| formula | space group | system | method | bulk resistivity at room temperature [μΩ·cm] |
|---|---|---|---|---|
| Ta$_{3}$Ru | Fm-3m | lattice parameters set to Ta$_{3}$Nb values | r²SCAN | 14 |